Calculated properties

ZrSiC2 in P3m1 | r2SCAN (remark: doubtful) | directional harmonic mean hole mass ⟨1/m_h*⟩⁻¹: 1.151 mₑ
MgCd2Zn5Te8 in P3m1 | PBE | directional harmonic mean hole mass ⟨1/m_h*⟩⁻¹: 0.268 mₑ
AgSbTi2O6 in R3, -2.25% biaxial strain in the (0001) plane | PBE | directional harmonic mean hole mass ⟨1/m_h*⟩⁻¹: 1.486 mₑ | ΔE vs. the undeformed cell: 9.757 meV atom⁻¹ | average in-plane normal stress (+ tensile, − compressive): -4.962 GPa
Mg5ZnO6 in C2/m, uniaxial strain ε = -3.6% along [100] | PBEsol | directional harmonic mean hole mass ⟨1/m_h*⟩⁻¹: 1.797 mₑ | ΔE vs. the undeformed cell: 10.89 meV atom⁻¹ | uniaxial stress (tension positive): -10.65 GPa
cubic HfO2 | PBEsol | directional harmonic mean hole mass ⟨1/m_h*⟩⁻¹: 0.710 mₑ
InGaAl2O6 in R3, +0.8% biaxial strain parallel to (0001) | PBE (remark: doubtful) | directional harmonic mean hole mass ⟨1/m_h*⟩⁻¹: 1.792 mₑ
Cu3In2AlO6 in C2/m, at 12 GPa | AM05 (remark: doubtful) | directional harmonic mean hole mass ⟨1/m_h*⟩⁻¹: 2.075 mₑ
Mo2SSe3 in P3m1, uniaxial strain ε = +2.4% along [0001] | PBE+D3(BJ) | directional harmonic mean hole mass ⟨1/m_h*⟩⁻¹: 1.400 mₑ | ΔE vs. the undeformed cell: 1.620 meV atom⁻¹ | uniaxial stress (tension positive): 1.285 GPa
CdZn2S2Te in Imm2 | r2SCAN+D3(BJ) | directional harmonic mean hole mass ⟨1/m_h*⟩⁻¹: 0.552 mₑ
KScTi2O6 in Amm2 | LDA | directional harmonic mean hole mass ⟨1/m_h*⟩⁻¹: 1.597 mₑ
CdI2, 2D sheet, -1% in-plane biaxial strain | PW91 (remark: doubtful) | directional harmonic mean hole mass ⟨1/m_h*⟩⁻¹: 0.781 mₑ
Sr6GaP5 in P63/mcm | PBEsol | directional harmonic mean hole mass ⟨1/m_h*⟩⁻¹: 0.902 mₑ
In5P4As in R3m, shear strain of +4.5% between the [0001] and [1-100] directions | LAK | directional harmonic mean hole mass ⟨1/m_h*⟩⁻¹: 0.204 mₑ | ΔE vs. the undeformed cell: 4.927 meV atom⁻¹ | τ_shear: 1.287 GPa
Cd2ZnS3 in C2, +2% biaxial strain in the (001) plane | PBE | directional harmonic mean hole mass ⟨1/m_h*⟩⁻¹: 0.317 mₑ
Cs2NaI3 in P-3m1 | RPBE+D3 (remark: doubtful) | directional harmonic mean hole mass ⟨1/m_h*⟩⁻¹: 1.895 mₑ
monoclinic K2TeCl6 | PBEsol | directional harmonic mean hole mass ⟨1/m_h*⟩⁻¹: 2.643 mₑ
BaFCl in P4/nmm, lattice fixed to that of PbFCl | r2SCAN (remark: doubtful) | directional harmonic mean hole mass ⟨1/m_h*⟩⁻¹: 1.466 mₑ
GaAl5P3As3 in P3m1, -1% biaxial strain parallel to (0001) | PBEsol+D3(BJ) | directional harmonic mean hole mass ⟨1/m_h*⟩⁻¹: 0.302 mₑ | ΔE vs. the undeformed cell: 2.431 meV atom⁻¹ | average in-plane normal stress (+ tensile, − compressive): -1.832 GPa
In3GaP4 in Pmm2, -1.5% biaxial strain parallel to (001) | r2SCAN | directional harmonic mean hole mass ⟨1/m_h*⟩⁻¹: 0.192 mₑ
GaS in P63mc, shear strain of +1.12% between the [1-100] and [11-20] directions | LDA | directional harmonic mean hole mass ⟨1/m_h*⟩⁻¹: 0.347 mₑ
GeHf2N4 in I-42d | r2SCAN+rVV10 | directional harmonic mean hole mass ⟨1/m_h*⟩⁻¹: 0.852 mₑ
cubic SrSnO3, at 5 GPa | PBEsol (remark: doubtful) | directional harmonic mean hole mass ⟨1/m_h*⟩⁻¹: 0.972 mₑ
MgZn4O5 in Imm2, -1.2% uniaxial strain along [010] | r2SCAN (remark: doubtful) | directional harmonic mean hole mass ⟨1/m_h*⟩⁻¹: 0.697 mₑ
Li2TaNbO6 in R3 | PBE | directional harmonic mean hole mass ⟨1/m_h*⟩⁻¹: 1.911 mₑ